The (010) surface of aluminum gallium phosphide (AlGa5P6) (Cm) (17.5 Å slab) was studied in PBE, where its mean nearest-neighbour distance equals 2.369 Å, its z_max − z_min of the slab's atomic positions equals 15.98 Å and its min. internuclear distance equals 2.340 Å.
Within r²SCAN, hexagonal CdS(11-20) surface (6.2 Å slab) is found to have a mean nearest-neighbour distance of 2.488 Å, a z_max − z_min of the slab's atomic positions of 4.412 Å and a min. internuclear distance of 2.457 Å.
Within PBE, the (110) surface of molybdenum nickel silicide (MoNiSi) (F-43m) (4.0 Å slab) is found to have a mean nearest-neighbour distance of 2.353 Å, a z_max − z_min of the slab's atomic positions of 2.158 Å and a min. internuclear distance of 2.326 Å.
The (11-20) surface of strontium zinc antimonide (SrZn2Sb2) (P-3m1) (9.1 Å slab) was studied in PBE, where its mean nearest-neighbour distance equals 2.812 Å, its z_max − z_min of the slab's atomic positions equals 7.278 Å and its min. internuclear distance equals 2.663 Å.
Within PBEsol, the (0001) surface of α-Ti (P63/mmc) (6.9 Å film) is found to have a mean nearest-neighbour distance of 2.760 Å, a z_max − z_min of the slab's atomic positions of 4.390 Å and a min. internuclear distance of 2.760 Å.
Within PBE, rutile HfO2(001) surface (14.6 Å slab) is found to have a mean nearest-neighbour distance of 2.024 Å, a z_max − z_min of the slab's atomic positions of 12.92 Å and a min. internuclear distance of 1.938 Å.
Within PBEsol, a (001) slab of ordered Ga0.2Al0.8 (t_film ≈ 12 Å, surface ∥ parent {311}_cubic, outermost Al → Zn) is found to have a mean nearest-neighbour distance of 2.690 Å, a height difference Δz between the highest and lowest atoms of 10.38 Å and a shortest interatomic distance between a substituted site and the remainder of the film of 2.641 Å.
The (100) surface of manganese cobalt boride (MnCoB2) (Pmn21) (6.0 Å slab) was studied in PBE, where its mean nearest-neighbour distance equals 1.926 Å, its z_max − z_min of the slab's atomic positions equals 4.645 Å and its min. internuclear distance equals 1.768 Å.
A two-dimensional (2D) nanosheet of ordered In0.5AlGa0.5Se3 (Cm) (1L nanosheet) was studied in PBE+D3(BJ), where its mean nearest-neighbour distance equals 2.437 Å, its height difference Δz between the highest and lowest atoms equals 6.231 Å, its lattice constant a equals 3.767 Å and its unit cell dimension b equals 7.272 Å.
The (010) surface of cobalt nickel silicide (CoNiSi2) (Pmc21) (5.8 Å slab) was studied in PBE, where its mean nearest-neighbour distance equals 2.232 Å, its z_max − z_min of the slab's atomic positions equals 4.846 Å and its min. internuclear distance equals 2.202 Å.
Within PBEsol, intermetallic Li2AgSn2(001) surface (I41/amd) (19.8 Å slab) is found to have a mean nearest-neighbour distance of 2.722 Å, a z_max − z_min of the slab's atomic positions of 17.99 Å and a min. internuclear distance of 2.676 Å.
Within PBEsol, monoclinic ZrO2(100) surface (15.2 Å slab) is found to have a mean nearest-neighbour distance of 2.054 Å, a z_max − z_min of the slab's atomic positions of 14.35 Å and a min. internuclear distance of 1.952 Å.